Computed values

zinc-blende ZnS (No. 216), interstitial Si (Siᵢ) diffusion, path: the lowest for long-range travel, charge 0 by r²SCAN (remark: a rival form or path lies close; not checked against measurements) → lowest principal component of the activation elastic dipole tensor, transition state minus the orientation average of the ground state (positive if the crystal expands) -6.9 eV, intermediate principal value of the saddle-point elastic dipole tensor relative to the orientation-averaged ground state (positive = expansive) -0.2 eV, highest principal value of the activation elastic dipole tensor (saddle point minus orientation-averaged ground state, positive for expansion) 3.9 eV